PET-OMat-S (machine-learned potential) run on Sn4S6SeTe [R3m, no. 160], shear strain of +5.4% between the [11-20] and [0001] directions finished: energy relative to the unstrained structure = 4.942 meV atom⁻¹, tangential stress = 1.135 GPa
PET-MAD-S 1.6 (machine-learned potential) run on thallium lead iodide [Cmcm, no. 63], ε_biax = +2.4% in the (001) plane finished: energy relative to the unstrained structure = 3.977 meV atom⁻¹, average of the two in-plane principal stresses (tension taken as positive) = 0.617 GPa
r²SCAN run on Ca2CdPBi [Cmc21, no. 36], ε_[100] = -0.75%, uniaxial finished: energy relative to the unstrained structure = 0.456 meV atom⁻¹, uniaxial stress σ (positive in tension) = -0.653 GPa
PET-OMAD-S (machine-learned potential) run on WAu5 [P-62m, no. 189], ε_biax = +2.4% in the (0001) plane finished: energy relative to the unstrained structure = 17.15 meV atom⁻¹, average of the two in-plane principal stresses (tension taken as positive) = 6.487 GPa